PBEsol predicts that a cubic Sc2Ni6B(111) slab in Fm-3m (4.3 Å thick film) has a surface energy γ of 1.9 J m-2.

PBEsol predicts that a monoclinic NbP2(110) slab in C2/m (9.0 Å thick film) has a calculated energy gap of 0.0 eV.